Simulation summary

Compound & Symmetry & System & Method & Remark & Result \\
\hline
CaSr2Te3 & No. 164 & - & r2SCAN & - & electron effective mass 0.36 mₑ \\
Li2RbCsSe2 & No. 99 & - & OFR2 & - & orientationally averaged effective hole mass (harmonic average) 0.955 mₑ \\
Mg3YPd4 & P4/mmm & - & PET-OMAD-S (machine-learned potential) & - & formation energy per atom -0.74 eV/atom \\
gold(I) chloride & No. 141 & +1.5% isotropic strain within the (001) plane & PBEsol & without LO-TO splitting & highest optical phonon frequency at Γ 337 cm^-1 \\
In3ScCd2O8 & No. 166 & - & r2SCAN & - & electron effective mass 0.25 mₑ \\
InPd3Sr2 & No. 166 & - & r2SCAN & without LO-TO splitting & highest optical phonon frequency at Γ 198 cm^-1 \\
PbCs2Cl2At2 & No. 139 & under uniaxial strain of -1% in the [110] direction & HSE06 & - & calculated band gap 3.08 eV \\
Nb2SrSi2C & No. 123 & - & LAK & - & atomic volume 18.4 Å3/atom \\